Calculated properties

Cu5Se2S10 (space group P2/m) by r2SCAN+rVV10 → formation energy -0.14 eV per atom
Ag2Te (space group P21/m) by PBE → density 3.62 g/cm³, energy above competing phases 85 meV/atom, cohesive energy 2.46 eV/atom; vs measured: density 8.5 g/cm³ (monoclinic); Ag2Te (P21/c): cohesive energy 2.82 eV per atom (heats of formation)
NbTiF8 (space group No. 65) by r2SCAN → magnetic moment 0.00 μB per atom
(N4H4)(Cl2)2 (space group P-1) by r2SCAN+rVV10 → formation energy -0.05 eV per atom
PbHgIn2Se4 (space group I422) by HSEsol → density 7.50 g/cm³
strontium fluorotitanate (SrTiF6) (space group No. 146) by PBE0 → formation energy -3.76 eV per atom
Rb3SrCa2Bi3 (space group Pmmn) by PBE → formation energy -0.70 eV per atom
YLaAsTe (space group No. 11) by PBE → formation energy -1.58 eV per atom
hcp rhenium by r2SCAN → shear modulus 182 GPa, Young's modulus 472 GPa; vs measured: shear modulus 181 GPa (hcp), Young's modulus 460 GPa (hcp, 293 K, in tension)
ZrCs2Se3 (space group No. 63) by r2SCAN → bulk modulus 21 GPa
gold monochloride (AuCl) (space group No. 138) by r2SCAN+D4 → formation energy -0.31 eV per atom; vs measured: AuCl (I41/amd): formation enthalpy -35.2 kJ/mol, or -0.182 eV/atom (298 K)
Fe2HfP (space group No. 139) by r2SCAN → magnetic moment 0.00 μB per atom
LaTm3S6 (space group P21/m) by r2SCAN (remark: 4f moments left out) → magnetic moment 0.00 μB per atom
La2Ca2O5 (space group No. 63) by r2SCAN → magnetic moment 0.00 μB per atom
IrBa2H5 (space group No. 107) by PBE → density 5.92 g/cm³, energy above competing phases -44 meV/atom, cohesive energy 3.36 eV/atom
Cs2MgPdF6 (space group I4/mmm) by r2SCAN+rVV10 → formation energy -2.83 eV per atom